formula	system	functional	remark	q_IAO(O) in the ground state [e]
SiO2/Si0.25Ge0.75(001) with the substrate at its relaxed lattice constant	O atom (bonded to 2 Si at 1.61 to 1.62 Å with an angle of 160°; at the interface) in a stack	HSE	one small model of the interface; the alloy is an ordered stand-in	-0.92
amorphous HfO2 on amorphous In3GaZn2O8	O atom (bonded to 1 Zn at 1.94 Å, 1 Hf at 2.09 Å and 1 In at 2.22 Å; 1.5 Å into the amorphous In3GaZn2O8 from the interface) in a stack	HSE	one small model of the interface	-0.99
a-HfO2-coated WS2 monolayer	O atom (bonded to 1 H at 0.96 Å and 3 Hf at 2.17 to 2.61 Å; 1.4 Å into the amorphous HfO2 from the interface) in a stack	HSE06 on HSE06+D3(BJ) geometries	one small model of the interface	-0.79
monoclinic HfO2(001) on amorphous SiO2	O atom (bonded to 1 Si at 1.67 Å and 2 Hf at 2.12 to 2.32 Å; 3.0 Å from the defect's centre; 0.5 Å into the monoclinic HfO2 from the interface) at an O vacancy (charge 0; 1.8 Å into the monoclinic HfO2 from the interface) in a stack	HSE	one small model of the interface	-0.87
non-crystalline ZrO2 layer over a non-crystalline Al2O3 underlayer	O atom (bonded to 3 Zr at 2.07 to 2.21 Å; 5.8 Å into the amorphous ZrO2 from the interface) in a stack	HSE	one small model of the interface	-0.81
non-crystalline Al2O3 layer over a non-crystalline InGaZn4O7 underlayer	O atom (bonded to 2 Al at 1.73 to 1.78 Å and 1 Zn at 1.91 Å; 2.9 Å from the defect's centre; 0.8 Å into the amorphous Al2O3 from the interface) at an O vacancy with added 2 H (charge +2; 0.1 Å into the amorphous Al2O3 from the interface) in a stack	HSE	one small model of the interface; includes a wider rearrangement of the stack; atoms move off their sites	-1.02
amorphous Al2O3 on amorphous SiO2	O atom (bonded to 3 Al at 1.80 to 1.87 Å; 2.7 Å from the defect's centre; 4.6 Å into the amorphous Al2O3 from the interface) at an O vacancy (charge +2; 4.4 Å into the amorphous Al2O3 from the interface) in a stack	HSE	one small model of the interface; includes a wider rearrangement of the stack	-0.88
La-doped HfO2/SiO2 dielectric stack on the (001) surface of silicon	O atom (bonded to 1 Si at 1.59 Å and 1 Hf at 1.99 Å with an angle of 140°; 2.5 Å into the amorphous SiO2 from the SiO2/HfO2 interface nearest the channel's lower face) in a stack	HSE	one small model of the interface	-0.87
Al2O3 film on the Si(001) substrate	O atom (bonded to 1 Si at 1.69 Å and 2 Al at 1.83 to 1.90 Å; 1.0 Å into the amorphous Al2O3 from the interface) in a stack	HSE	one small model of the interface	-0.87
Hf0.5Zr0.5O2/SiO2 bilayer on (001) silicon	O atom (bonded to 2 Si at 1.61 to 1.64 Å with an angle of 147°; 2.6 Å into the amorphous SiO2 from the Si/SiO2 interface at the channel's lower face) in a stack	HSE	one small model of the interface	-0.92
SiO2/strained-Si0.75Ge0.25(001) (in-plane lattice constant of Si)	O atom (bonded to 2 Si at 1.61 to 1.68 Å with an angle of 150°; 2.5 Å from the defect's centre; 0.1 Å into the Si0.75Ge0.25 from the interface) at interstitial H (charge +1; 1.0 Å into the Si0.75Ge0.25 from the interface) in a stack	HSE	one small model of the interface; the alloy is an ordered stand-in	-0.87
amorphous Al2O3 on amorphous InGaZnO4	O atom (bonded to 1 Ga at 1.87 Å, 2 Zn at 2.04 to 2.17 Å and 1 In at 2.17 Å; 3.5 Å from the defect's centre; 4.1 Å into the amorphous InGaZnO4 from the interface) at interstitial H (charge +1; 4.7 Å into the amorphous InGaZnO4 from the interface) in a stack	HSE	one small model of the interface; includes a wider rearrangement of the stack	-0.98
SiO2 on (001) silicon (model 3)	O atom (bonded to 2 Si at 1.64 to 1.65 Å with an angle of 141°; 0.4 Å into the Si from the interface) in a stack	HSE	one small model of the interface	-0.88
Al2O3 on cation-terminated In0.5Ga0.5As(001)	O atom (bonded to 1 Al at 1.78 Å, 1 Ga at 1.86 Å and 1 In at 2.14 Å; 0.3 Å into the In0.5Ga0.5As from the interface) in a stack	HSE	one small model of the interface; the alloy is an ordered stand-in	-0.86
a-Al2O3-coated MoS2 monolayer	O atom (bonded to 1 H at 0.96 Å and 2 Al at 1.80 to 1.86 Å; 1.7 Å into the amorphous Al2O3 from the interface) in a stack	HSE06 on HSE06+D3(BJ) geometries	one small model of the interface	-0.79
orthorhombic Hf0.5Zr0.5O2(100) film on an amorphous SiO2 substrate	O atom (bonded to 2 Hf at 2.08 to 2.23 Å and 2 Zr at 2.14 to 2.27 Å; 2.6 Å from the defect's centre; 5.1 Å into the orthorhombic Hf0.5Zr0.5O2 from the interface) at an O vacancy (charge +2; 5.7 Å into the orthorhombic Hf0.5Zr0.5O2 from the interface) in a stack	HSE	one small model of the interface; the alloy is an ordered stand-in; atoms move off their sites; the defect has rebonded away from its first site	-0.79
non-crystalline La2O3 layer over a non-crystalline HfO2 underlayer	O atom (bonded to 3 Hf at 2.17 to 2.24 Å and 1 La at 2.50 Å; 0.8 Å into the amorphous HfO2 from the interface) in a stack	HSE	one small model of the interface	-0.77
Al2O3 on Al0.25Ga0.75N(0001)	O atom (bonded to 3 Al at 1.71 to 1.87 Å; 2.7 Å from the defect's centre; 5.2 Å into the amorphous Al2O3 from the interface at the Ga face (0001) of Al0.25Ga0.75N) at an O vacancy (charge +1; spin moment 1 μB; 3.2 Å into the amorphous Al2O3 from the interface at the N face (000-1) of Al0.25Ga0.75N) in a stack	HSE	one small model of the interface; the glass has partly ordered	-0.89
HfO2 film on the In-terminated InP(001) substrate	O atom (bonded to 3 Hf at 2.11 to 2.38 Å and 1 In at 2.14 Å; 1.5 Å into the amorphous HfO2 from the interface) in a stack	HSE	one small model of the interface	-0.79
amorphous Al2O3 on ZnO(11-20)	O atom (bonded to 2 Al at 1.71 to 1.77 Å with an angle of 135°; 3.0 Å into the amorphous Al2O3 from the interface) in a stack	HSE	one small model of the interface	-0.93
a-HfO2-coated MoS2 monolayer	O atom (bonded to 1 O at 1.44 Å and 3 Hf at 2.29 to 2.32 Å; 1.4 Å from the defect's centre; 3.2 Å into the amorphous HfO2 from the interface) at an O dangling bond (backed by one Hf) (charge +1; 2.4 Å into the amorphous HfO2 from the interface) in a stack	HSE06 on HSE06+D3(BJ) geometries	one small model of the interface; atoms move off their sites	-0.43
amorphous HfO2 on amorphous InGaZnO4	O atom (bonded to 1 In at 2.10 Å and 2 Hf at 2.14 to 2.25 Å; 0.4 Å into the amorphous InGaZnO4 from the interface) in a stack	HSE	one small model of the interface	-0.88
Al2O3-on-GaN heterostructure with (0001) substrate orientation	O atom (bonded to 3 Al at 1.74 to 1.87 Å; 3.6 Å from the defect's centre; 2.9 Å into the amorphous Al2O3 from the interface at the Ga face (0001) of GaN) at an O vacancy (charge +2; 2.7 Å into the amorphous Al2O3 from the interface at the Ga face (0001) of GaN) in a stack	HSE	one small model of the interface; the glass has partly ordered; includes a wider rearrangement of the stack; atoms move off their sites	-0.90
ZrO2/SiO2 bilayer on (001) silicon	O atom (bonded to 4 Zr at 2.04 to 2.79 Å; 0.6 Å into the amorphous ZrO2 from the SiO2/ZrO2 interface nearest the channel's upper face) in a stack	HSE	one small model of the interface	-0.77
non-crystalline Al2O3 layer over a non-crystalline InGa3Zn2O8 underlayer	O atom (bonded to 1 H at 0.99 Å, 1 Ga at 1.96 Å and 1 Zn at 2.21 Å; bonded to the added H; 4.0 Å into the amorphous InGa3Zn2O8 from the interface) at W on Ga's site with added H (charge +3; spin moment 1 μB; 2.7 Å into the amorphous InGa3Zn2O8 from the interface) in a stack	HSE	one small model of the interface; includes a wider rearrangement of the stack; a lower structure may be missing	-0.85
HfO2 on Si(001)	O atom (bonded to 1 H at 0.96 Å and 3 Hf at 2.13 to 2.64 Å; bonded to the added H; 2.9 Å into the amorphous HfO2 from the interface) at interstitial H (charge +1; 2.2 Å into the amorphous HfO2 from the interface) in a stack	HSE	one small model of the interface	-0.78
non-crystalline HfO2 layer over a non-crystalline Al2O3 underlayer	O atom (bonded to 1 Al at 1.84 Å and 2 Hf at 2.08 to 2.12 Å; 2.8 Å from the defect's centre; 1.7 Å into the amorphous HfO2 from the interface) at an O vacancy (charge +1; spin moment 1 μB; 3.1 Å into the amorphous HfO2 from the interface) in a stack	HSE	one small model of the interface	-0.83
SiO2 on the polar faces of GaN	O atom (bonded to 1 H at 0.97 Å and 2 Si at 1.78 Å; 1.9 Å from the defect's centre; 2.8 Å into the amorphous SiO2 from the interface at the Ga face (0001) of GaN) at a Ga dangling bond (backed by three N) with added H (charge +2; 1.1 Å into the amorphous SiO2 from the interface at the Ga face (0001) of GaN) in a stack	HSE	one small model of the interface; the passivant doesn't stay bonded at the defect; a bond of the stack has broken; the defect has rebonded away from its first site	-0.76
Si4O5N2 film on the Si(001) substrate	O atom (bonded to 2 Si at 1.61 to 1.62 Å with an angle of 161°; 2.6 Å from the defect's centre; 1.2 Å into the amorphous Si4O5N2 from the interface) at interstitial O (charge 0; 0.9 Å into the Si from the interface) in a stack	HSE	one small model of the interface	-0.92
non-crystalline Al2O3 layer over a non-crystalline In3GaZn2O8 underlayer	O atom (bonded to 2 Zn at 1.95 to 1.96 Å and 2 In at 2.10 to 2.31 Å; 1.7 Å into the amorphous In3GaZn2O8 from the interface) in a stack	HSE	one small model of the interface	-1.08
non-crystalline HfO2 layer over a non-crystalline InGaZn4O7 underlayer	O atom (bonded to 3 Zn at 1.96 to 2.17 Å and 1 In at 2.13 Å; 2.8 Å into the amorphous InGaZn4O7 from the interface) in a stack	HSE	one small model of the interface	-1.25
Al2O3 film on the As-terminated GaAs(001) substrate	O atom (bonded to 3 Al at 1.79 to 1.92 Å; 3.9 Å into the amorphous Al2O3 from the interface) in a stack	HSE	one small model of the interface	-0.90